optB88-vdW//r2SCAN+rVV10 run on dried a-SiO₂ substrate with strained Si exposed at the surface and free OH at 1.4 groups/nm², reaction Ge2H6 → Ge2H5* + H* (with the H going to the surface's O, opening one of the surface's Si-O bonds), 1.45 nm² cell (remark: r2SCAN+rVV10 missed its lab check on barriers; one patch of a glass that a learned potential made; the slab has a lower form) finished: E_TS − E_IS, with the adsorbed state as initial state (IS) = 1.39 eV, transition-state energy relative to the separated reactants = 0.71 eV
rev-vdW-DF2//r2SCAN+rVV10 run on Si(111):H (1 H per top Si), etch step (*Si)GeBr3 + HF(g) + H2O(g) → *SiH + GeBr3F(g) + H2O(g) (HF breaking the last Ge-Si back bond, with H2O as the proton's relay), 1.15 nm² cell (remark: r2SCAN+rVV10 missed its lab check on barriers) finished: E(TS) − E(adsorbed reactants) = 2.60 eV, transition-state energy relative to the separated reactants = 1.80 eV, ΔE‡_rev (adsorbed products → TS) = 1.90 eV
rev-vdW-DF2//r2SCAN+rVV10 run on OH/H-terminated Si₀.₅Ge₀.₅(100) (OH on Si and H on Ge in each dimer, alternating sides of the row), etch step (*Ge)(*GeH)(*Si)Si(OH) + HF(g) + H2O(g) → (*Ge)(*GeH)SiF(OH) + *SiH + H2O(g) (HF breaking the Si-Si back bond, with H2O as the proton's relay), at the Si that starts bonded to O at 1.66, Si at 2.36, Ge at 2.40 and Ge at 2.47 Å, whose 2.36 Å bond breaks, 1.22 nm² cell (remark: r2SCAN+rVV10 missed its lab check on barriers; one random arrangement of the alloy; other bonds change too) finished: E(TS) − E(adsorbed reactants) = 1.44 eV, transition-state energy relative to the separated reactants = 0.19 eV, ΔE‡_rev (adsorbed products → TS) = 1.56 eV
optB88-vdW//r2SCAN+rVV10 run on amorphous Si3N4 with 4.3 NH2 and 4.3 NH per nm², carrying the product of Mo(C6H6)2 → Mo(C6H6)* + C6H6, reaction Mo(C6H6)* + H2 → MoH(C6H6)* + H* (with that H on an atom that held the fragment, with further changes of bonds), 1.16 nm² cell (remark: not checked against measurements; a lower path may exist; includes a rearrangement of the surface; its edge-sharing tetrahedra may be unusually reactive; one patch of a glass that a learned potential made; the adsorbed molecule has a nearly broken bond; the precursor's own reaction is doubtful; the slab has a lower form) finished: E_TS − E_IS, with the adsorbed state as initial state (IS) = 1.35 eV